Computed values

We ran RPBE on the (001) facet of MgNi2Si2 (Cmcm, orthorhombic) (slab: large) and found that its adsorption energy of CH by RPBE is 2.54 eV.